Computed values

HSE06@PBE gives a two-dimensional crystal of ZnSnI6 an IP of 6.72 eV.